Calculated properties

Crystal & Space group & Functional & Result \\
\hline
orthorhombic InNiO3 & Pnma & r2SCAN & maximum magnetic moment on an individual atom 0.95 μB; μ0M 0.23 T; abs((N_↑ − N_↓)/(N_↑ + N_↓)) at EF 100 %; energy gain of the FM state over the most stable alternative spin configuration 35 meV per magnetic atom \\
Ra2VO4 & I4/mmm & r2SCAN+U & maximum magnetic moment on an individual atom 0.79 μB; μ0M 0.00 T; energy gain of the FM state over the most stable alternative spin configuration -44 meV per magnetic atom \\